Simulation summary

With r²SCAN+DMFT at 600 K with a fixed double counting, paramagnetic, we obtain for intermetallic NiPd$_{3}$Cu$_{4}$ (Im$\bar{3}$m) (double counting: fixed, bands: r2scan, kelvin: 600) an energy gap from paramagnetic DMFT of 0.0 eV, a largest screened local moment along one axis from paramagnetic DMFT of 0.60 μB and a largest DMFT instantaneous on-site magnetic moment (z component) of 0.99 μB. Calculations on Sn2IrO6 (R-3m) with r²SCAN+rVV10 yield a maximum on-site magnetic moment of 0.23 μB, a volume magnetization μ$_{0M}$ of 0.06 T, an absolute DOS spin polarization at E$_{F}$ of 25 % and an energy by which FM order is favored over the best competing order of 6 meV per magnetic atom. Calculations on RbSiNH4F14 (I-4) with HSE06 yield a calculated direct gap E$_{g}$^dir of 6.54 eV. With r2SCAN, we obtain for manganese iridium aluminum boride (Mn$_{2}$Ir$_{5}$AlB$_{2}$) (P4/mbm) an incompressibility of 249 GPa. With r2SCAN, we obtain for intermetallic Co$_{2}$Rh (Fd$\bar{3}$m) an average volume per atom of 12.0 Å³/atom. With r2SCAN, we obtain for copper zinc oxide (Cu$_{2}$Zn$_{2}$O$_{3}$) (Pca2$_{1}$) a mass per unit volume of 6.04 g/cc, a ΔE vs. competing phases of 48 meV/atom, an E$_{coh}$ of 3.86 eV atom⁻¹ and a DOS(E$_{F}$) of 0.03 per eV per atom. Calculations on intermetallic Sc$_{2}$MnAlBi (P1) with r²SCAN+rVV10 yield a formation energy per atom of -0.51 eV atom⁻¹. With HSE06, we obtain for At$_{4}$CsRb$_{2}$Tl (Pmm2) a calculated electronic band gap of 2.92 eV.